formula	space group	case	functional	remark	result
Pb2ZrTiO6	R3m	interstitial Ta	HSE06	this charge state isn't settled	d_min(Ta–O), q = -1 2.11 angstrom
Pt(111)/a-SiO2/Pt(111) stack	-	at interface 1	HSE06	one small model of the interface; run without spin; this method failed its lab check	oxide conduction band minimum relative to the Fermi level 3.89 eV
gas-phase dissociative ionization e⁻ + Si(CH2SiMe3)Cl3 → Si(CH2SiMe3)Cl2 + Cl⁺ + 2 e⁻	-	-	r2SCAN-D4//ωB97X-D3(BJ)	not checked against measurements	E_th (thermochemical, 0 K) 17.67 eV
ZrO2(-111) (monoclinic, clean surface)	-	intact adsorbed SiMe3(NHSiMe3), coverage = 0.75/nm2	r2SCAN on r2SCAN+rVV10 geometries	at best metastable, as a reacted form is lower	ΔE_vac relative to the adsorbate-free surface -0.75 eV
MoHCp(CO)3/NH3 thermal ALD process for Mo on Mo(110)	-	doses: 10 Pa for 2 s then 100 Pa for 10 s, with 5 s purges	a mean-field microkinetic model on optB88-vdW//rev-vdW-DF2 (worse than guessing on published processes)	this model missed its lab check; the model has no sink for the precursor's carbon, so any that stays limits growth; no growth of Mo, with solid C favoured; that may be false, as this functional puts deposition too far uphill	net GPC (Mo, 200 °C) 0.00 atoms/nm²; net GPC (Mo, 300 °C) 0.00 atoms/nm²
amorphous hydrogenated silicon nitride (SiN:H) with 20 atomic percent hydrogen (simulation cell Si44N62H26)	-	one CH4 molecule, at the migration bottleneck of one glass model, inside a ring with 6 Si and 6 N members, centred 0.89 Å from the nearest atom before gas insertion, tightest contact 1.86 Å from guest H to host N	rev-vdW-DF2 on r2SCAN+rVV10 geometries	not checked against measurements; the glass is a bond-switching model	energy barrier for permeation from the gas phase to the highest saddle point on the most favourable path through the glass 4.58 eV; activation energy for diffusion, from the most stable site to the top of the easiest path through the glass 5.02 eV
CH3CH2CH(ads) → CH3CH2C(ads) + H(ads) on Al-terminated Al3Ta(110)	-	-	harmonic transition-state theory on r2SCAN+rVV10//rev-vdW-DF2	the same calculation in rev-vdW-DF2 missed its lab check on barriers	200 °C forward rate constant, log10(k/s⁻¹) 5.1; 300 °C forward rate constant, log10(k/s⁻¹) 6.5; 400 °C forward rate constant, log10(k/s⁻¹) 7.5; log10 of the reverse rate coefficient in s⁻¹ per surface site at 300 °C, for unit coverages of the reacting species 10.9
single Ru impurity atom in a borosilicate glass of composition four B to 15 Si	-	charge state -1, averaged over the lowest-energy site in each cell	r2SCAN	this method missed its lab check; the glass is a bond-switching model	d_min(Ru–X), X = any neighbouring atom 1.98 angstrom
attack of aqueous NH3 that severs the Zn–O bond of Zn(OH)(H2O)2–OZn(OH)(H2O)2 (a molecular model of indium, gallium, zinc or tin oxides such as IGZO or ITO)	-	extra explicit waters: 3, etchant: 1 M, path: new group binds to the metal first	PBE0-D3(BJ)/SMD//B3LYP-D4	this method missed its lab check; includes the metal's uptake of water; the metal may hold too few waters; forms with a further bridge, which can be much lower, were left out	ΔG(separated reactants → reactant complex) at 25 °C -11.7 kJ/mol; Gibbs energy of activation Δ‡G for TS1 measured from the isolated reactants (formation of the Zn-N bond, 25 °C) 15.0 kJ/mol; Gibbs energy with respect to the infinitely separated reactants of the intermediate with the bond intact and a new group other than water coordinated to the metal at 25 °C -40.9 kJ/mol; ΔG of TS2 vs. separated reactants (Zn–O cleavage, 25 °C) -2.1 kJ/mol; G(product complex) − G(separated reactants) at 25 °C -30.1 kJ/mol
the (42-61) twin boundary in WC-type WC	-	-	r2SCAN	a lower structure may exist	radius of the largest sphere that contains no nucleus 2.05 angstrom
amorphous Si40C44H60 (SiC:H, [H] = 42 at.%)	-	reaction Si-Si + H2O → Si-OH + H-Si of one molecule with one Si-Si bond, for one 2.31 Å bond taken as typical, with Si (coordinated to 2 C and 2 Si, at 103°, 113° and 114° to the bond) displaced from the attacked Si (coordinated to 1 H, 2 C and 1 Si)	r2SCAN on r2SCAN+rVV10 geometries	barely checked against measurements; the glass is a bond-switching model; other bonds change too; probably about 0.2 eV too low, to judge by coupled cluster on molecules	transition-state energy relative to the gas-phase molecule and pristine glass 2.54 eV; E_TS − E(lowest state of the molecule beside the bond) 2.62 eV
extra Ni atom on the surface of free-standing pentagonal monolayer PdSe2	-	-	dielectric-dependent range-separated hybrid r2SCAN	such values missed their lab check	(+/0) level relative to the valence band maximum -0.01 eV; donor ionization energy (+/0) 2.81 eV; CTL (+1/0) w.r.t. vacuum -6.31 eV; acceptor ionization energy (0/−) 2.00 eV; (0/−) level's depth below the conduction band minimum 0.81 eV; CTL (0/-1) w.r.t. vacuum -4.30 eV